Task: estimate the rev-vdW-DF2 on r2SCAN+rVV10 geometries result for one Cr atom on ideal, vacancy-free freestanding monolayer graphene (remark: not checked against measurements; assumes that the spin changes freely).
Answer: barrier to pass through the sheet from where it lands 7.14 eV

Q: What does RPBE on r2SCAN+rVV10 geometries give for single Ti atom on freestanding GaS monolayer with one S vacancy in the top S layer (remark: not checked against measurements; a trap on the path costs more to leave; from below, a trap on the path costs more to leave; leaving the opening costs more)?
A: The barrier to pass through the sheet from where it lands (from above) is 1.38 eV and the barrier to pass through the sheet from where it lands (from below) is 0.38 eV.

Q: What does rev-vdW-DF2 on r2SCAN+rVV10 geometries give for lone ruthenium adatom on suspended monolayer 1H-MoSe2 with one Mo and three of its coordinating Se atoms missing, cut from the upper surface (remark: not checked against measurements; assumes that the spin changes freely; leaving the opening costs more)?
A: The barrier to pass through the sheet from where it lands (from above) is 0.85 eV, the barrier to pass through the sheet from where it lands (from below) is 1.08 eV and the barrier to pass through the sheet from its deepest site is 1.11 eV.

Task: estimate the RPBE on r2SCAN+rVV10 geometries result for single Mo atom on suspended 1H-MoS2 monolayer with a nearest opposite-face pair of S vacancies at 6% biaxial tension (remark: not checked against measurements; assumes that the spin changes freely; leaving the opening costs more).
Answer: barrier to pass through the sheet from where it lands 1.18 eV

Q: What does RPBE on r2SCAN+rVV10 geometries give for one Y atom on a free-standing octahedral (1T) HfSe2 monolayer missing one Se atom from its upper face (remark: not checked against measurements; may not be converged; assumes that the spin changes freely)?
A: The barrier to pass through the sheet from where it lands (from above) is 2.07 eV and the barrier to pass through the sheet from where it lands (from below) is 1.69 eV.

Q: What does RPBE on r2SCAN+rVV10 geometries give for single In atom on freestanding 1T-HfS2 monolayer with two S vacancies at nearest sites on opposite faces (remark: not checked against measurements; assumes that the spin changes freely)?
A: The barrier to pass through the sheet from where it lands is 2.13 eV.

Task: estimate the r2SCAN+rVV10 result for one Mg atom on a perfect, vacancy-free 1T-ZrS2 ML sheet (freestanding) (remark: not checked against measurements; may not be converged).
Answer: barrier to pass through the sheet from where it lands 3.71 eV

Q: What does r2SCAN+rVV10 give for single Re atom on freestanding 1T-SnS2 monolayer with two S vacancies at nearest sites on opposite faces (remark: not checked against measurements; the top is a crossing of two electronic states)?
A: The barrier to pass through the sheet from where it lands is 2.01 eV.